## Mg3PdGa2Al3 (P31m), neutral Ga vacancy, 27-atom cell, from the pure elements
WC results
remark: doubtful: it includes the strain energy of another functional's geometry
energy of formation: 1.27 eV

## YBr₃, V_{Y}× in a sheet, 32-atom cell, Br-rich
DFT (PBEsol) results
energy of formation: 2.17 eV

## TiV2Cr (P4/mmm), neutral Cr-on-Ti antisite, 32-atom cell, from the pure elements
SOGGA11 results
remark: doubtful: it includes the strain energy of another functional's geometry
energy of formation: -0.35 eV

## Cd₆S₂Se₃Te (#6), S_{Se}× (site 3 of 3), 24-atom cell, from the pure elements
DFT (PBEsol) results
energy of formation: -0.09 eV

## VNbCSn (#187), Vac_{Nb}×, 32-atom cell, from the pure elements
TM results
remark: doubtful: it includes the strain energy of another functional's geometry
energy of formation: 3.32 eV

## BaAuIn₂Ge (#107), In_{Au}×, 25-atom cell, from the pure elements
DFT (PBEsol) results
energy of formation: 0.95 eV

## La₃AgAl₃Ge₂ (#157), Ge_{Al}×, 27-atom cell, from the pure elements
r²SCAN+D3(BJ)-ATM+SOC results
remark: doubtful: it includes the strain energy of another functional's geometry
energy of formation: -0.15 eV

## SrGe₂ (#166), V_{Sr}×, 24-atom cell, Ge-rich
DFT-LDA results
remark: doubtful
energy of formation: 1.37 eV

## Tl₂MnGeCl₆ (#148), Clᵢ×, 30-atom cell, from the pure elements
vdW-DF2 results
remark: not the ground state; doubtful: it includes the strain energy of another functional's geometry
energy of formation: 0.81 eV

## CaY₃Ag₄ (#123), Yᵢ×, 32-atom cell, from the pure elements
TM results
remark: doubtful: it includes the strain energy of another functional's geometry
energy of formation: 2.99 eV

## Cu11Sb3 (Pm), neutral Sb-on-Cu antisite (site 1 of 11), 28-atom cell, Cu-rich
vdW-DF2 results
remark: doubtful: it includes the strain energy of another functional's geometry
energy of formation: 2.39 eV

## TaPd₆Zn (#123), V_{Zn}×, 32-atom cell, from the pure elements
PET-OMat-S (machine-learned potential) results
energy of formation: 2.43 eV